Calculated properties

When ZrVGe in P4/nmm is calculated with r²SCAN, the mean energy of a set of vacancies is 2.92 eV.
When FeCoBe4 in F-43m is calculated with r²SCAN, the mean energy of a set of vacancies is 2.05 eV.
We ran r²SCAN on LaRu2Ge2 in I4/mmm and found that its mean energy of a set of vacancies is 2.54 eV.
We ran r²SCAN on Ba3Th3Ni2Zn4Si6 in C2/m and found that its mean energy of a set of vacancies is 1.91 eV.
We ran r²SCAN on Ta2FeOsAl2 in Cmcm and found that its mean energy of a set of vacancies is 2.69 eV.
We ran GGA-PBEsol on LaRuIrSi2 in I-4m2 and found that its mean energy of a set of vacancies is 2.74 eV.
When BaLa5Sb6 in C2/m is calculated with r²SCAN, the mean energy of a set of vacancies is 1.75 eV.
When V4Re in I4/m is calculated with r²SCAN, the mean energy of a set of vacancies is 3.43 eV.
When TmLu3Al8 in R3m is calculated with r²SCAN, the mean energy of a set of vacancies is 1.82 eV.
When Y3ThCu8 in Pmm2 is calculated with r²SCAN, the mean energy of a set of vacancies is 1.40 eV.
When Y4CuZn3 in Im-3m is calculated with r²SCAN, the mean energy of a set of vacancies is 1.35 eV.
We ran r²SCAN on Ce2Ir3Al9 in Cmcm and found that its mean energy of a set of vacancies is 2.44 eV.